First-principles data

[r2SCAN] orthorhombic Y2Ni3Al9 (Cmcm): reflectance at 450 nm = 56 %, reflectance at 550 nm = 58 %, reflectance at 633 nm = 57 %, reflectance at 650 nm = 56 %
[r2SCAN] orthorhombic VRuPd (Cmc2_1): reflectance at 450 nm = 63 %, reflectance at 550 nm = 63 %, reflectance at 633 nm = 65 %, reflectance at 650 nm = 65 %
[r2SCAN] CuBe (Pm-3m): reflectance at 450 nm = 83 %, reflectance at 550 nm = 96 %, reflectance at 633 nm = 96 %, reflectance at 650 nm = 97 %
[r2SCAN+rVV10] monoclinic PtTe5 (P2/m): reflectance at 450 nm = 67 %, reflectance at 550 nm = 67 %, reflectance at 633 nm = 70 %, reflectance at 650 nm = 71 %
[r2SCAN] trigonal TaV8W3 (P3m1): reflectance at 450 nm = 63 %, reflectance at 550 nm = 60 %, reflectance at 633 nm = 60 %, reflectance at 650 nm = 60 %
[r2SCAN] tetragonal BaMgPt2In (I-4m2): reflectance at 450 nm = 44 %, reflectance at 550 nm = 44 %, reflectance at 633 nm = 56 %, reflectance at 650 nm = 55 %
[r2SCAN+rVV10] orthorhombic YBiPdSe3 (Cmcm): reflectance at 450 nm = 44 %, reflectance at 550 nm = 44 %, reflectance at 633 nm = 44 %, reflectance at 650 nm = 44 %
[r2SCAN] Ca2PdPt4Ga3 (P-4m2): reflectance at 450 nm = 51 %, reflectance at 550 nm = 54 %, reflectance at 633 nm = 58 %, reflectance at 650 nm = 59 %